First-principles data

DFT (r2SCAN) predicts that TiRu on 3C-SiC(110) has an interface energy of 1.59 J/m².
r2SCAN+rVV10 with HSE06 band edges gives hexagonal LaSeF(101̄0) on top of α-Li₃N(101̄0) a valence offset (film less substrate) of -0.72 eV and a conduction offset (film less substrate) of -0.28 eV.
DFT (r2SCAN) gives HfSiO₄ covered by crystalline TaTiC₂, interfacial oxygen 7 nm⁻² (remark: a learned potential made the glass) a work function of the parted electrode of 5.067 eV.
r2SCAN+rVV10 predicts that the interface between Ir(001) and VSi₂(112̄1) has a spacing of 1.58 Å.
DFT (r2SCAN) predicts that Al₂O₃ covered by IrRe (remark: a learned potential made the glass) has a work function of the parted electrode of 4.899 eV and a unrelaxed work of separation of 1.756 J/m².
r2SCAN+rVV10 gives tetragonal MgSiAs₂(110) on top of tetragonal ZnSiAs₂(110) (remark: this method missed its lab check) a valence offset (film less substrate) of -0.42 eV and a conduction offset (film less substrate) of -0.31 eV.
DFT (r2SCAN) gives α-FeSi₂/Si(100), with interfacial F an interface energy of 0.14 J/m².
dielectric-dependent PBE0 predicts that B₀.₉Si₀.₁O₁.₅₅ on top of GaN (remark: a learned potential made the glass) has a calculated insulator gap of 10.652 eV.
HSE06 with spin–orbit coupling gives the In₀.₆₂₅Al₀.₃₇₅As/InP heterojunction on InP(110) an electron barrier from the first layer into the second of -0.075 eV, a hole barrier from the first layer into the second of 0.297 eV, a calculated first layer's gap of 1.162 eV and a calculated second layer's gap of 1.384 eV.
DFT (r2SCAN) predicts that ZrO₂ covered by Fe₃Ca (remark: a learned potential made the glass) has a work function of the parted electrode of 2.889 eV and a unrelaxed work of separation of 2.774 J/m².
r2SCAN+rVV10 with HSE06 band edges gives trigonal SrMg₂Sb₂(0001) on top of orthorhombic MoO₃(100) a valence offset (film less substrate) of 3.02 eV and a conduction offset (film less substrate) of 1.11 eV.
r2SCAN+rVV10 predicts that a film of orthorhombic CaTi₂O₄(001) on cubic RuSi(100) (remark: this method failed a lab check: work of separation) has a work of separation of 2.20 J/m².
HSE06 with spin–orbit coupling gives the In₀.₀₆₂₅Al₀.₇₅Ga₀.₁₈₇₅Sb/Al₀.₃₇₅Ga₀.₆₂₅As₀.₀₆₂₅Sb₀.₉₃₇₅ heterojunction on InAs(001) an electron barrier from the first layer into the second of -0.145 eV, a hole barrier from the first layer into the second of -0.098 eV, a calculated first layer's gap of 1.280 eV and a calculated second layer's gap of 1.037 eV.
HSE06 with spin–orbit coupling predicts that the Al₀.₄₃₇₅Ga₀.₅₆₂₅As₀.₈₁₂₅Sb₀.₁₈₇₅/In₀.₃₁₂₅Al₀.₁₂₅Ga₀.₅₆₂₅As heterojunction on InP(001) has an electron barrier from the first layer into the second of -0.488 eV, a hole barrier from the first layer into the second of 0.045 eV, a calculated first layer's gap of 1.257 eV and a calculated second layer's gap of 0.814 eV.
r2SCAN with HSE06 band edges predicts that Ru₂P/diamond(100) (remark: this method failed its lab check) has an electron barrier of 4.28 eV and a hole barrier of 1.02 eV.
r2SCAN+rVV10 gives the interface between Cu(111) and Y₂Si₂O₇(110) a spacing of 2.10 Å.
DFT (r2SCAN) gives Au with Ba in solid solution (550 K) a free energy of segregation to grain boundaries of -1.705 eV, a segregation energy at the deepest site of -1.918 eV and a volume added per dissolved atom of 23.330 Å³.
r2SCAN+rVV10 gives the interface between Au(111) and Ca-ended CaSnO₃(010) a spacing of 2.63 Å.
r2SCAN+rVV10 predicts that Fd-3m Ge(110) on F-43m CuBr(110) (remark: not checked against measurements) has a valence offset (film less substrate) of 0.37 eV and a conduction offset (film less substrate) of -0.13 eV. In the lab, the interface of Ge with CuBr shows a valence band offset of 0.7 eV (Ge's edge is the higher, photoemission) and a conduction band offset of 1.6 eV (CuBr's edge is the higher, photoemission).
HSE06 with spin–orbit coupling predicts that Al0.75Ga0.25As0.3125Sb0.6875/InAs0.875Sb0.125 on InP0.6875Sb0.3125(001) has an electron barrier from the first layer into the second of -1.212 eV, a hole barrier from the first layer into the second of 0.042 eV, a calculated first layer's gap of 1.306 eV and a calculated second layer's gap of 0.136 eV.
r2SCAN+rVV10 with HSE06 band edges gives orthorhombic BaTiO₃(100) contacted by tetragonal TiAlN₂(001) [rock salt (100)] (remark: this method failed a lab check: a barrier's change between two metals on one substrate) an electron barrier of 0.80 eV and a hole barrier of 2.72 eV.
r2SCAN+rVV10 gives a film of monoclinic SrAl₄O₇(100) on tetragonal MgH₂(101) a work of separation of 1.10 J/m², a shortest distance across of 1.68 Å and an interface dipole of -1.21 eV.
hybrid DFT (HSE06) gives (112̄1)-oriented Er₃Si₅ contact on (001)-oriented silicon, with antimony substituted for silicon at the interface (2D concentration of 1.69×10¹⁴ atoms per cm²) (remark: a nearly equal site gives another shift; a lone dopant may differ; an idealized interface; the same calculation in r2SCAN failed its lab check) an energy relative to the main interface site (in place of Si, in the interior of Si) of 1.52 eV, an energy relative to the main interface site (in place of Si, in the third atomic layer of Si) of 0.93 eV, an energy relative to the main interface site (in place of Si, in the first atomic layer of Si) of 0.00 eV, an energy relative to the main interface site (in place of Si, in the third atomic layer of Er3Si5) of 0.03 eV and an energy relative to the main interface site (in place of Si, in the interior of Er3Si5) of 0.44 eV.
r2SCAN+rVV10 predicts that 2L-TiVS₄ (remark: this method failed a lab check: work of separation) has a work of separation of 0.346 J/m².